- tetragonal (P42/nmc) Hf0.5Zr0.5O2 with Mg on 3.12% of the cation sites and compensating vacancies on 1.56% of the O sites, clamped to the polar phase's (111) plane at 0% biaxial strain, in its own lowest orientation, one quasi-random Zr16Hf15MgO63 cell: r2SCAN+rVV10 (remark: not checked against measurements) shortest axis of the pseudocubic unit cell 5.062 angstrom, intermediate pseudocubic lattice parameter 5.065 angstrom, largest of the three pseudocubic cell lengths 5.181 angstrom